We ran PET-OMat-S (machine-learned potential) on substitutional Si on the Mg site in NaCl-type MgSe (substitution level 1/27) and found that its substitution energy E_sub is 2.85 eV.
When Se substituting for Fe in LiLa2FeO6 in R-3 (1 in 4) is calculated with r²SCAN (remark: not the ground state; doubtful), the substitution energy E_sub is 1.93 eV.